Computed values

r²SCAN molecular dynamics gives the Ga primary knock-on atom (PKA) in cubic Ga1 P1 in #216 (PKA coordinated by 4 P, 144-atom supercell, 0 K, recoil direction [-1 0.15 0.55], 46° from the direction to a bonded neighbor, impact parameter 1.1 Å with the P atom 4.4 Å ahead, single trajectory, PKA energy 27.1 eV) a ΔE_pot at 58.31 fs (relative to the pristine crystal) of 13.09 eV, a ΔE_pot at 85.65 fs (relative to the pristine crystal) of 17.47 eV, a ΔE_pot at 130.96 fs (relative to the pristine crystal) of 18.41 eV, a ΔE_pot at 196.35 fs (relative to the pristine crystal) of 19.09 eV, a ΔE_pot at 293.5 fs (relative to the pristine crystal) of 17.58 eV and a ΔE_pot at 436.8 fs (relative to the pristine crystal) of 17.58 eV.
ωB97X-D3(BJ) predicts that the reactant complex of the gas-phase protolysis Ta(CH3)3Cl2 + PH3 → Ta(CH3)2(PH2)Cl2 + CH4 (singlet) has a H–C distance (bond formed in the reaction) of 2.95 angstrom and a H-C Mayer bond order (bond formed by the reaction) of 0.00.
PBE0-D4//rev-vdW-DF2 predicts that bulk solid Y(C₁₇H₂₉)(C₈H₈) (crystalline molecular solid, P21/c symmetry, primitive-cell Z = 4) (remark: the same calculation in rev-vdW-DF2 missed its lab check on differences between like compounds) has a static energy of sublimation ΔE_sub, phonons and molecular vibrations excluded of 109.1 kJ mol⁻¹, a ΔH_subl at 298 K (est., static energy less 2RT) of 104.1 kJ mol⁻¹ and a change in D4 dispersion energy on sublimation (static, gas minus crystal) of 133.5 kJ mol⁻¹.
ωB97M-V/SMD//B3LYP-D4 with 12 explicit outer waters and a learned potential's vibrations predicts that the aqueous conversion of [Ce(C3H3O4)(H2O)7]³⁺ (capped square antiprismatic, singlet, ligand bound by 2 carboxyl O, protonated at carboxyl O) to [Ce(C3H3O4)(H2O)8]³⁺ (capped square antiprismatic, singlet, ligand bound by 1 carboxyl O, protonated at carboxyl O) (balanced by liquid water; ligand, in any protonation state: malonate) (remark: not checked against measurements; unsure by about 10 kJ/mol) has a standard Gibbs free energy change at 25 °C of 39.0 kJ mol⁻¹.
PBEsol on HSE06 geometries gives the Zr_Al–Hᵢ complex in corundum (Al₂O₃) (charge +1, spin 1/2, about C1 symmetry, nucleus: O with 4 Al at 1.88 to 2.00 Å and 1 H at 2.12 Å, 2.12 Å from the atom with the most spin) (remark: this charge is never the stable one) a ¹⁷O isotropic hyperfine coupling constant of -15.6 MHz, an electron–nuclear dipolar coupling constant T for ¹⁷O (A∥ = A_iso + 2T) of -6.38 MHz, an oxygen-17 quadrupole coupling constant (QCC) of 2.04 MHz and a Voronoi atomic spin population ρ of 0.037 electrons.
DFT-r2SCAN predicts that cubic Al1 Sb1 (111) in #216 (stepped cleavage, slab 21.4 Å thick, in-plane lattice vectors of 8.73 and 8.73 Å at 60° to each other, aluminum atom 1.71 Å deeper than the top atom of one face) (remark: the clean faces are a reconstruction, which may need heat to form; may depend on the slab's thickness) has a Bader effective charge Q of 1.66 e and a nearest Al–Sb separation of 2.695 angstrom.
RPBE//r²SCAN+rVV10 predicts that the reaction Zr* + 4 F* + 3 HNMe2(g) → Zr vacancy + ZrF(NMe2)3(g) + 3 HF(g) at a top Zr atom (originally bonded to 6 F; already out on the surface, 6.4 Å from its lattice site) on fluorinated (1̄11) facet of m-ZrO₂ carrying 18.0 F per square nanometre (for a reconstructed variant of the surface, lateral cell area 1.33 nm²) (remark: r2SCAN+rVV10 missed its lab check on which materials etch; the last uptake includes an O atom's return to its site; the surface has many rebuilt forms, and lower ones may exist; the surface is metastable, as it has a lower form) has an energy change of the overall reaction per etched atom of 4.74 eV.
DD-PBE0 on HSE06 geometries gives the F_O–Nb_Zr complex in m-ZrO₂ (charge +1, spin 1/2, on the O site with 3 Zr at a mean 2.09 Å, about C1 symmetry, nucleus: Nb with 6 O at 1.99 to 2.22 Å and 1 F at 2.23 Å, part of the defect and with the most spin) (remark: not checked against measurements) a C_Q(⁹³Nb) of 97.8 MHz.
rev-vdW-DF2 predicts that dissociation of cyclic CH(SiH₂)CHCHCHCH* into (Cp)* + SiH₂* on Si/Ti-terminated Ti₅Si₃(0001) (remark: this method missed its lab check; the program warned about an electronic state) has an E_a from the adsorbed reactant of 0.34 eV.
RPBE//rev-vdW-DF2 gives cyclo[CH(CH2CH3)CH2CH2CH2CH2] adsorbed on Rh(100) (remark: the same calculation in rev-vdW-DF2 missed its lab check) a surface binding energy of the adsorbate, E_b (negative if bound) of 0.38 eV and a formation energy w.r.t. CH₄(g) + H₂(g) of 6.05 eV.
r²SCAN-D4//ωB97X-D3(BJ) gives the product-side complex in the gas-phase protolytic ligand exchange TiH₃I + H₂ → TiH₄ + HI (singlet state) (remark: not checked against measurements) a H − H(separated reactants) at 298 K of 168.3 kJ mol⁻¹.
DFT-PBEsol gives the band of the antisymmetric deformation of CH3 bonded to Al (4 modes per cell) at the reacting site after the step O-H* + AlMe3 → O-AlMe2* + CH4 on amorphous InGaZnO4 with 6.9 OH per nm² (1.2 nm² cell) (remark: such values missed their lab check in r2SCAN+rVV10; one small patch, and a learned potential made the glass; the product may have lower forms) an intensity-weighted centroid of the harmonic frequencies of 1390 cm⁻¹.